Calculated properties

NbTe2 (P63/mmc); LDA; DOS within ~0.4 eV of EF: 0.657 states/eV per atom
MnP-type PdSi, Mg on the Pd site, 1 in every 16 substituted; HSE06; DOS within ~0.4 eV of EF: 0.240 states/eV per atom
Zr₄GaSnC₂ (P6̄m2), neutral Sn on the Ga site, 32-atom host supercell; r²SCAN; DOS within ~0.4 eV of EF: 0.309 states/eV per atom
Hf₆Fe₅Ni (Immm), neutral Hf on the Fe site (site 2 of 3), 24-atom host supercell; AM05; DOS within ~0.4 eV of EF: 0.886 states/eV per atom
La₂Rh₃PtP₄ (C222); vdW-DF3-opt2; DOS within ~0.4 eV of EF: 0.517 states/eV per atom
YIrZn (Cmcm), Pt on the Ir site, 1 in every 12 substituted; HSE06; DOS within ~0.4 eV of EF: 0.382 states/eV per atom
ScGaAl (P6̄m2), Ta on the Sc site, 1 in every 12 substituted; HSE06; DOS within ~0.4 eV of EF: 0.290 states/eV per atom
orthorhombic SrCuO₂, La on the Sr site, 1 in every 8 substituted; HSE06; DOS within ~0.4 eV of EF: 0.160 states/eV per atom
TaSn₂SSe₅ (P3m1), neutral S on the Se site (site 2 of 5), 36-atom host supercell; TASK; DOS within ~0.4 eV of EF: 0.225 states/eV per atom
W2MoCrN4 (P-6m2), neutral C interstitial, 32-atom cell; optB88-vdW; DOS within ~0.4 eV of EF: 0.520 states/eV per atom
SrCoNiP2 (I-4m2), neutral Ni vacancy, 25-atom cell; HSE06; DOS within ~0.4 eV of EF: 0.347 states/eV per atom; spin polarisation in the vicinity of the Fermi level: 15.41 %; cell spin magnetic moment: 7.854 μB; highest spin moment of any atom: 1.486 μB
TaNi6Zn (P-6m2), neutral Ni vacancy (site 1 of 2), 24-atom cell; HSE06 (remark: doubtful: the average over energy may be far from the value at the Fermi level itself, and can even change the other way); DOS within ~0.4 eV of EF: 0.329 states/eV per atom
Au3Ag3Ga (P63/m), Ge substituting for Ga, 1 in 4; LDA; DOS within ~0.4 eV of EF: 0.290 states/eV per atom
Ni₂AuCu (I4̄m2), neutral Au vacancy, 32-atom host supercell; r²SCAN+rVV10; DOS within ~0.4 eV of EF: 0.874 states/eV per atom; spin polarisation in the vicinity of the Fermi level: -62.01 %; cell spin magnetic moment: 10.09 μB; highest spin moment of any atom: 0.774 μB
TaPd₆Al (P4/mmm), neutral Ta vacancy, 32-atom host supercell; PBEsol; DOS within ~0.4 eV of EF: 0.592 states/eV per atom
Hf₂V₃Rh (R3̄m), neutral Hf on the vanadium site, 24-atom host supercell; rev-vdW-DF2; DOS within ~0.4 eV of EF: 0.944 states/eV per atom
Hf2NbC3 (I4/mmm), neutral Nb-on-Hf antisite, 30-atom cell; r²SCAN; DOS within ~0.4 eV of EF: 0.243 states/eV per atom
Y₈AuGe₅ (I4̄), neutral Y vacancy (next to 1 Au and 2 Ge), 28-atom host supercell; r²SCAN; DOS within ~0.4 eV of EF: 0.459 states/eV per atom
Ti5Mo3 (Pmm2), neutral B interstitial, 32-atom cell; HSE06; DOS within ~0.4 eV of EF: 0.903 states/eV per atom
C11b Cr₂Al, Zr on the Al site, 1 in every 9 substituted; HSEsol; DOS within ~0.4 eV of EF: 0.460 states/eV per atom
Sr2Pd4GeAs3 (C222), Na substituting for Sr, 1 in 6; PBEsol; DOS within ~0.4 eV of EF: 0.515 states/eV per atom
TiWRh₃Co₃ (P4̄m2), neutral W on the Rh site (next to 4 Co, 4 Rh and 4 Ti), 32-atom host supercell; WC; DOS within ~0.4 eV of EF: 0.901 states/eV per atom
Sc₂NbPt₉ (P4/mmm), Ni on the Pt site (site 2 of 4), 1 in every 18 substituted; r²SCAN; DOS within ~0.4 eV of EF: 0.410 states/eV per atom
VSn₂NbS₈ (P2/m), Cl on the S site (site 2 of 4), 1 in every 16 substituted; r²SCAN+D3(BJ); DOS within ~0.4 eV of EF: 0.121 states/eV per atom; spin polarisation in the vicinity of the Fermi level: 60.17 %; cell spin magnetic moment: 5 μB; highest spin moment of any atom: 1.718 μB
Ag₂AlTe₃ (Cc), Cl on the Te site (site 3 of 3), 1 in every 18 substituted; r²SCAN; DOS within ~0.4 eV of EF: 0.441 states/eV per atom
La₂Ir₄InAs₃ (P4̄m2), Si on the As site (8-fold site), 1 in every 12 substituted; PBEsol; DOS within ~0.4 eV of EF: 0.520 states/eV per atom
γ-VH₂ (Fm3̄m); PBEsol; DOS within ~0.4 eV of EF: 0.487 states/eV per atom
Ni₂Fe₂Pd₃ (Cm); PBEsol; DOS within ~0.4 eV of EF: 1.165 states/eV per atom; spin polarisation in the vicinity of the Fermi level: -50.71 %; highest spin moment of any atom: 2.929 μB
WPtNi2 (I-4m2), neutral W-on-Ni antisite (site 2 of 2), 36-atom cell; MVS; DOS within ~0.4 eV of EF: 0.697 states/eV per atom
Ni₅SnGe (P4/mmm), As on the Ge site, 1 in every 4 substituted; r²SCAN+SOC (remark: doubtful: the average over energy may be far from the value at the Fermi level itself, and can even change the other way); DOS within ~0.4 eV of EF: 0.396 states/eV per atom
MgCo₄Ga₃ (R3̄m); HSE06; DOS within ~0.4 eV of EF: 0.199 states/eV per atom
ordered Ba₀.₇₅Ca₀.₂₅ (Fm3̄m), neutral native Ca interstitial, 32-atom host supercell; HSE06; DOS within ~0.4 eV of EF: 1.239 states/eV per atom